First-principles data

Nb substituting for Ta in YTaC₂ (R3̄m, #166) (1 in 7) was studied in DFT-r2SCAN, where its energy of substitution equals 0.29 eV.
Within GFN1-xTB (tight binding), Ge₃Si₇ (Imm2, #44) is found to have a calculated maximum gap around the Fermi energy of 0.283 eV and a calculated HOMO-LUMO gap of 0.283 eV. When Si0.7Ge0.3 (alloy, amorphous) is measured, the optical gap is 1.5 eV (film, hydrogenated (a-SiGe:H), Tauc plot).
Within SevenNet-0 (machine-learned potential), PdPtSTe (R3m, #160) (remark: doubtful: it includes the strain energy of another functional's geometry) is found to have a formation energy of -0.27 eV/atom.
the (100) rutile vanadium dioxide surface (9.1 Å film) was studied in DFT-PBEsol, where its E_vac − E_F equals 5.72 eV. In the lab, VO2 (P21/c) shows a work function of 4.81 eV.
Within PBE0@PBE, a nanosheet of SnGeS₄ (P2/m, #10) (2 layers) is found to have a VBM depth below vacuum of 7.39 eV.
A nanosheet of SnGeSe₄ (P2/m, #10) (2 layers) was studied in r2SCAN+D3(BJ), where its VBM depth below vacuum equals 6.05 eV.
Within DFT-PBEsol, a neutral O vacancy (site 1 of 2) in HfZrGe2O8 (I-4) (24-atom cell, from the pure elements) is found to have a formation energy of 4.09 eV.
A neutral vacant Se site in WMoSe₂Te₂ (P6̄m2, #187) (24-atom cell, from the pure elements) was studied in PET-OMat-S (machine-learned potential) (remark: doubtful: it includes the strain energy of another functional's geometry), where its formation energy equals 3.34 eV.
Within DFT-PBEsol, Sn substituting for Al in GaAlAsSb (P3m1) (1 in 9) (remark: doubtful) is found to have an energy of substitution of 0.83 eV.
Within MACE-MPA-0 (machine-learned potential), Ba₂ZrSnO₆ (Fm3̄m, #225) is found to have a Voigt–Reuss–Hill shear modulus of 83.54 GPa, a Young's modulus (Voigt–Reuss–Hill average) of 209.2 GPa, an elastic stiffness c11 of 259.7 GPa, an elastic stiffness c12 of 81.23 GPa, an elastic stiffness c44 of 79.96 GPa and a Poisson's ratio (Hill) of 0.252.
Within DFT-r2SCAN, the (110) half-Heusler hafnium nickel tin surface (F4̄3m, #216) (4.3 Å film) is found to have a γ_surf of 1.88 J/m2.
Within DFT-PBEsol, SiGe5N8 (Pm) is found to have a formation energy of -0.32 eV/atom.
the (010) Si₂GeN₄ surface (P2₁/m, #11) (7.5 Å film) was studied in DFT-PBE, where its VBM depth below vacuum equals 5.84 eV.
Within DFT-PBEsol, ScIn2AlN4 (Cm) is found to have a V/N of 13.8 Å3/atom.
Within LAK, Cu substituting for Pd in PdAu (P4/nmm, #129) (1 in 16) (remark: doubtful: it includes the strain energy of another functional's geometry) is found to have an energy of substitution of -0.17 eV.
SnGeBi4Se8 (Cm) was studied in HSEsol, where its calculated band-gap energy equals 0.21 eV.